Simulation summary

According to DFT (r2SCAN), In$_{3}$Mg$_{3}$Pd$_{2}$Pt (P$\bar{6}$2m) has a Fermi-level density of states of 0.31 per eV per atom.
At the r2SCAN+rVV10 level, Br$_{4}$I$_{2}$ThTl$_{2}$ (C2/m) shows a mean atomic volume of 38.0 Å³ per atom.
At the hybrid DFT (HSE06) level, ClHIU (R3m) shows a computed band-gap energy of 2.30 eV.
According to DFT (r2SCAN), Ga$_{12}$MgSc$_{3}$ (P4/mmm) has an absorptive part of the interband relative permittivity at 0.5 eV of 87, an absorptive part of the interband relative permittivity at 0.75 eV of 50, an absorptive part of the interband relative permittivity at 1 eV of 46, an absorptive part of the interband relative permittivity at 1.25 eV of 49, an absorptive part of the interband relative permittivity at 1.5 eV of 46 and an absorptive part of the interband relative permittivity at 2 eV of 35.
According to DFT (r2SCAN), AlGa$_{2}$InO$_{6}$ (C2/c) has an absolute value of eQV_zz/h at the gallium nucleus of 19.4 MHz, a highest ν$_{NQR}$(Ga) of 9.86 MHz, a principal component of the electric field gradient at the aluminum site of -2.44 ×10²¹ V/m², an asymmetry parameter of the electric field gradient at Al of 0.33, an absolute value of eQV_zz/h at the aluminum nucleus of 8.64 MHz and a highest ν$_{NQR}$(Al) of 2.54 MHz.
At the DFT (r2SCAN) level, AuP$_{2}$Se$_{3}$Y$_{6}$ (C2/m) shows a Fermi-level density of states of 0.49 per eV per atom.
According to r2SCAN+rVV10, tachyhydrite (CaMg$_{2}$Cl$_{6}$·12H$_{2}$O) has an effective mass of conduction electrons within the a–b plane of 0.46 m_e and an electron effective mass along [001] of 0.48 m_e.
According to r2SCAN+rVV10, O$_{2}$Te (Pmc2$_{1}$) has a density of states effective mass for electrons of 2.2 m_e, an effective DOS N$_{c}$ (T = 300 K) of 8e+19 cm⁻³, a splitting between the lowest and second-lowest conduction bands of 0.00 eV, a m$_{h}$* of 1.2 m_e, a hole DOS mass m$_{dh}$ of 2.5 m_e and an effective density of states in the valence band at 300 K of 1e+20 cm⁻³.